Simulation summary

| formula | symmetry | case | method | remark | result |
|---|---|---|---|---|---|
| Dion–Jacobson layered perovskite CsLaNb2O7 | - | valence-band holes | r²SCAN+SOC | - | Seebeck coefficient at 300 K (doping 1e+18 per cm³) 697 μV/K; Seebeck coefficient at 300 K (doping 1e+19 per cm³) 498 μV/K; Seebeck coefficient at 300 K (doping 1e+20 per cm³) 301 μV/K; Seebeck coefficient at 300 K (doping 1e+21 per cm³) 118 μV/K |
| CaAuScSe3 | P21/m | - | HSE06+SOC | - | undoped conductivity over relaxation time (300 K) 0.042 ×10¹⁸ per Ω m s; undoped conductivity over relaxation time (600 K) 0.63 ×10¹⁸ per Ω m s; undoped conductivity over relaxation time (900 K) 1.9 ×10¹⁸ per Ω m s |
| rhombohedral erbium oxyfluoride | - | valence-band holes | r²SCAN+SOC | - | highest power factor over relaxation time (300 K) 18 ×10¹⁰ W/(m K² s); highest power factor over relaxation time (600 K) 31 ×10¹⁰ W/(m K² s); highest power factor over relaxation time (900 K) 35 ×10¹⁰ W/(m K² s) |
| SrSF | #64 | - | r²SCAN | - | rms displacement at 298 K (Sr, a) 0.094 Å; rms displacement at 298 K (Sr, b) 0.092 Å; rms displacement at 298 K (Sr, c) 0.092 Å; rms displacement at 298 K (S, a) 0.108 Å; rms displacement at 298 K (S, b) 0.101 Å; rms displacement at 298 K (S, c) 0.101 Å |
| MnNiAs | P-62m | - | r²SCAN | - | percent change of axes for 1 percent of volume (a) 0.31; percent change of axes for 1 percent of volume (c) 0.38 |
| CaAgInF6 | #102 | valence-band holes | HSE06+SOC | - | highest power factor over relaxation time (300 K) 24 ×10¹⁰ W/(m K² s); highest power factor over relaxation time (600 K) 22 ×10¹⁰ W/(m K² s); highest power factor over relaxation time (900 K) 18 ×10¹⁰ W/(m K² s) |
| AgIn5Te8 | #111 | - | r²SCAN and r²SCAN+rVV10 | - | electronic permittivity 9.36; ionic permittivity 3.14; refractive index 3.06; birefringence 0.008; reflectance below the gap 0.257; electronic polarisability 85.9 Å³ per formula unit |
| Gd5As2O10I | C2/m | at 600 K | r²SCAN | - | lattice thermal conductivity within one 100 nm grain (a) 1.4 W/(m K); lattice thermal conductivity within one 100 nm grain (b) 1.7 W/(m K); lattice thermal conductivity within one 100 nm grain (c) 0.93 W/(m K) |
| TmBi | Fm-3m | - | r²SCAN+SOC | The undoped crystal's own electrons and holes change the coefficient by 10 μV/K or more up to 10²¹ per cm³ at 300 K, up to 10²¹ at 600 K and up to 10²¹ at 900 K, and the second set's often at heavier doping and lower temperature too. Those values, of which some even have their sign reversed, hang on the overlap, and on giving electrons and holes the same relaxation time. r2SCAN can close a real gap. In the DFT code and without spin-orbit coupling, HSE06 gives these bands no gap | undoped Seebeck coefficient with scattering by density of states (300 K) 1 μV/K; undoped Seebeck coefficient with scattering by density of states (600 K) 1 μV/K; undoped Seebeck coefficient with scattering by density of states (900 K) 2 μV/K |
| La3MgNi8 | R3m | - | r²SCAN | - | electron phonon coupling lambda 0.25; three lowest branches share of lambda 21 %; superconducting temperature 0.00 K; superconducting temperature anisotropic 0.00 K; Sommerfeld coefficient with phonon enhancement 18 mJ/(K² mol of formula units); states of both spins at Fermi level 0.51 per eV per atom |
| L12 TiPt3 | Pm-3m | at 600 K | r²SCAN | - | frequency below which heat is carried (50%) 81 cm-1; frequency below which heat is carried (90%) 196 cm-1 |
| Hg2SiTe4 | #82 | - | r²SCAN+rVV10 | - | rms displacement at 298 K (Hg, c) 0.172 Å; rms displacement at 298 K (Hg, perpendicular to c) 0.154 Å; rms displacement at 298 K (Si, c) 0.114 Å; rms displacement at 298 K (Si, perpendicular to c) 0.111 Å; rms displacement at 298 K (Te, c) 0.124 Å; rms displacement at 298 K (Te, perpendicular to c) 0.121 Å |